Ca3SnF2 (Cmcm) by PBEsol => cell volume per atom 22.3 Å^3/atom
FeIr₂Rh (I4̄m2), at 2 GPa by r2SCAN (remark: without LO-TO splitting) => highest Γ-point phonon frequency 217 cm^-1
ZrIn₂Al (I4/mmm) by TPSS => formation enthalpy -0.31 eV atom⁻¹
Mg2CdZn3Te6 (P3m1) by HLE17 => calculated minimum direct energy gap 1.826 eV